Calculations on a gain peak (mostly the O-H stretch of OH bonded to Si) in the infrared difference spectrum (after less before, reacting groups only, field normal to the surface, 20 cm-1 line width) of the step Mo(CO)6 → Mo(CO)5* + CO on α-cristobalite SiO2(101) with 4.9 single silanols per nm² (1.6 nm² cell) with r2SCAN+rVV10 (remark: such values missed their lab check in r2SCAN+rVV10; the product may have lower forms) yield a harm. freq. of 3847 1/cm.